DFT results

[r²SCAN] Sr2YAg in P4mm: cohesive energy = 2.72 eV/atom, states at Fermi level = 0.53 per eV per atom, unenhanced Sommerfeld coefficient = 5.00 mJ/(mol K²), density = 4.13 g/cm³
[r²SCAN] Sr5AgZn2 in I4/mcm: cohesive energy = 2.01 eV/atom, states at Fermi level = 0.81 per eV per atom, unenhanced Sommerfeld coefficient = 15.20 mJ/(mol K²), density = 3.91 g/cm³
[r²SCAN] Ba8PdP2 in C2/m: cohesive energy = 3.09 eV/atom, states at Fermi level = 0.39 per eV per atom, unenhanced Sommerfeld coefficient = 10.1 mJ/(mol K²), density = 3.76 g/cm³
[r²SCAN] La4Ag2C in C2/m: cohesive energy = 4.39 eV/atom, states at Fermi level = 0.68 per eV per atom, unenhanced Sommerfeld coefficient = 11.27 mJ/(mol K²), density = 6.69 g/cm³
[r²SCAN] SrLaGa in Cmcm: cohesive energy = 3.28 eV/atom, states at Fermi level = 0.63 per eV per atom, unenhanced Sommerfeld coefficient = 4.47 mJ/(mol K²), density = 4.43 g/cm³
[r2SCAN+rVV10] K2NpSnCl8 in P2/m: cohesive energy = 3.68 eV/atom, density = 3.09 g/cm³
[r2SCAN+rVV10] Cs2NaPuCl6 in Fm-3m: cohesive energy = 3.85 eV/atom, density = 3.96 g/cm³